Computed values

the aqueous cleavage of the Ga-P bond of GaCl2(H2O)-PH2 (a cluster model of GaP) by H3PO4, 3 further explicit waters, etchant at 1 mol/L, a path on which the metal first binds the new group by ωB97M-V/SMD//B3LYP-D4 (remark: this method missed its lab check; includes the metal's uptake of water; the metal may hold too few waters) => ΔEel of the Ga–P bond-breaking transition state TS3 vs. separated reactants -66.3 kJ/mol
silicon nitride wet-etch step in which aqueous H₃O⁺ breaks the Si-N bond of the model cluster Si(NHSiH₃)₂F-NHSiH₃ by acid hydrolysis, 3 further explicit waters, etchant at 1 mol/L, associative path by ωB97M-V/SMD//B3LYP-D4 (remark: this method missed its lab check) => third-step (H transfer) transition-state electronic energy relative to the reactants at infinite separation -53.1 kJ/mol, E_rel of intermediate 4 (adduct, electronic energy, zero at isolated reactants) -74.8 kJ/mol